First-principles data

## monoclinic hafnia in P21/c, #14, Ba-Zr pair (Ba_{Hf}–Zr_{Hf}), charge -1, spin 1/2, about C1 symmetry, nucleus: Zr with 7 O at 1.93 to 2.28 Å, part of the defect, 4.68 Å from the atom with the most spin
r2SCAN on HSE06 geometries results
remark: this charge is never the stable one
CQ(⁹¹Zr): 39.2 MHz
spin-up minus spin-down electron count in the atom's Voronoi cell: 0.000 electrons

## baddeleyite (zirconium dioxide), Al-C pair (Al_{Zr}–C_{O}), charge +2, spin 1/2, on the O site with 3 Zr at a mean 2.09 Å, about C1 symmetry, nucleus: Zr with 7 O at 2.08 to 2.30 Å, 3.21 Å from the atom with the most spin
DD-PBE0 on HSE06 geometries results
CQ(⁹¹Zr): -31.1 MHz
spin-up minus spin-down electron count in the atom's Voronoi cell: 0.015 electrons

## zircon-type ZrSiO4, N-vacancy pair (N_{O}–Va_{O}), charge +2, spin 1/2, about Cs symmetry, nucleus: Zr with 6 O at 2.05 to 2.33 Å and 1 N at 2.23 Å, 2.23 Å from the atom with the most spin
HSE06 results
CQ(⁹¹Zr): -56.4 MHz
asymmetry parameter η: 0.26
spin-up minus spin-down electron count in the atom's Voronoi cell: -0.008 electrons
s-projected spin magnetization within the atom's PAW sphere: -0.003 electrons
Np↑ − Np↓ in the atom's PAW sphere: -0.001 electrons
d-orbital spin population in the atom's PAW sphere: -0.007 electrons

## ordered Hf0.5Zr0.5O2 in Pc, #7, F-Sc pair (F_{O}–Sc_{Hf}), polar orthorhombic phase, Hf and Zr in alternate (001) planes, charge +1, spin 1/2, on the O site with 2 Hf and 1 Zr at a mean 2.11 Å, about C1 symmetry, nucleus: Zr with 7 O at 2.09 to 2.24 Å, 2.16 Å from the atom with the most spin
PBEsol on HSE06 geometries results
remark: a lower, rearranged state exists
CQ(⁹¹Zr): 11.2 MHz
spin-up minus spin-down electron count in the atom's Voronoi cell: -0.011 electrons

## C-type yttria, F-Zr pair (F_{O}–Zr_{Y}), charge +1, spin 1/2, on the Y site with 6 O at a mean 2.28 Å, about C1 symmetry, nucleus: Zr with 5 O at 2.06 to 2.25 Å, part of the defect and with the most spin
DD-PBE0 on HSE06 geometries results
remark: not checked against measurements
CQ(⁹¹Zr): -82.5 MHz

## α-aluminum oxide in R-3c, #167, Ca-Zr pair (Ca_{Al}–Zr_{Al}), charge +2, spin 1, about C1 symmetry, nucleus: Zr with 6 O at 2.00 to 2.10 Å, part of the defect, 5.35 Å from the atom with the most spin
DD-PBE0 on HSE06 geometries results
CQ(⁹¹Zr): -27.7 MHz
spin-up minus spin-down electron count in the atom's Voronoi cell: 0.000 electrons